Computed values

- the gas-phase reaction Al2(CH3)4Cl2 → 2 Al(CH3)2Cl: r2SCAN+rVV10//PBE0-D3(BJ) (remark: not checked against measurements) ΔH_diss(298 K) 133.4 kJ/mol